DFT results

Formula; Symmetry; System; Theory; Remark; Surface energy σ [J/m²]
Ba₁₆Ag₈Sc₇AlO₃₂; I4/mmm; (114) surface plane; r2SCAN; may be polar; 1.01
Li₃AgSn; R3m; (01-15) surface plane; r2SCAN+rVV10; -; 0.81
ScWN₃; R3c; (10-14) surface plane; r2SCAN; -; 1.54
YCu₆Al₆; Immm; (101) surface plane; r2SCAN; -; 1.62
Hf₂Ni₂Pd; I4/mmm; (110) surface plane, non-spin-polarized; r2SCAN; -; 1.75
antiperovskite Nd₃InN; Pm-3m; (211) surface plane; r2SCAN; -; 1.24
Y₃ZrO; Pm-3m; (100) surface plane; r2SCAN+rVV10; -; 1.27
Ag₃Al; Pmmn; (011) surface plane; r2SCAN; -; 1.03
SnGe₄O₉; P321; (10-10) surface plane; r2SCAN; -; 0.73
Ga₂Te₅; I4/m; (100) surface plane; r2SCAN; -; 0.20
Sc₄V₂O₉; P-3c1; (01-12) surface plane; r2SCAN; -; 1.27
V₂WRe; Fm-3m; (311) surface plane; r2SCAN; -; 3.74
Ba₂Zn(PO₄)₂; C2/m; (20-1) surface plane; r2SCAN; -; 0.53
Zr₆NiSn₂; P-62m; (20-21) surface plane, non-spin-polarized; r2SCAN; -; 1.73
L12 Ag3Au; Pm-3m; (110) surface; r2SCAN; -; 1.07
La3BeAlS7; P63; (10-12) surface; r2SCAN; -; 0.70